DFT results

carbon solute at the Σ11[1-10](113) symmetrical tilt grain boundary in face-centered cubic iridium, Ir substitutional site, 0.5 Å off the boundary plane, 1 solute/0.86 nm² / DFT (r2SCAN) (remark: this method missed its lab check; the solute relaxes over 1 Å off that site) / segregation energy from an interstitial site in bulk Ir (negative if bound): -0.04 eV